## Pd3AuSn2Sb6 [R-3]
r2SCAN+SOC results
remark: doubtful: it includes the strain energy of another functional's geometry
formation energy: -0.24 eV per atom

## tetragonal MgLa12Al3 [P4/mmm], V_{La}^{0} (site 4 of 5), 32 atoms/cell
r2SCAN-L results
density of states within about 0.4 eV of the Fermi level: 1.288 states/eV per atom